Crystal	Symmetry	Case	Theory	Result	expt.
Mg1 O2 Zn1	P3m1, no. 156	neutral zinc monovacancy, supercell of 36 atoms	PBE	mean radial shift ⟨Δr⟩ of the defect's first neighbours (negative if inward) 0.255 Å; largest displacement magnitude among host-lattice atoms 0.375 Å	-
polar orthorhombic zirconium(IV) oxide	-	(010) face, 15.3 Å thick	revPBE	electron affinity (EA) 3.5 eV	ZrO2 (phase not stated): electron affinity = 2.5 eV